Calculated properties

[HSE06] Cd5ZnSSe5 (P3m1): threshold energy for strong absorption (10 per micrometer) = 3.122 eV, 589 nm reflectivity = 19.40 %, refractive index n (λ = 589 nm) = 2.554, imaginary part of the refractive index at 589 nm = 0.208, refractive index n (λ = 193 nm) = 2.154, imaginary part of the refractive index at 193 nm = 1.300
[r2SCAN] In3Sc2N5 (C2/m): hole conductivity effective mass (directional harmonic mean) = 0.461 m_0